DFT results

At the r2SCAN level, La2Cu5PdAl (Cm, No. 8) (remark: doubtful: the cell and its end members may not have kept one structure) shows a mixing energy relative to La2Pd6Al and La2Cu6Al in the P-3m1 structure of 10.00 meV/atom.